Calculated properties

Mg2HgTe3 in P3_1, No. 144, temperature: 900, bands: hse06, carriers: holes, doping: 19 | phonons at Γ and the response to a field (r2SCAN) | zero-frequency dielectric constant ε(0) given to AMSET: 10.8 | effective polar optical phonon energy: 16 meV